SnGaIn [#69] by r2SCAN => Fermi-level density of states 0.42 per eV per atom